Calculated properties

crystal; space group; method; nearest-neighbour spacing d(Hf–Hf) [Å]; Y–Hf nearest-neighbor distance [Å]
YHf3; P63/mmc, hexagonal; r2SCAN; 3.15; 3.25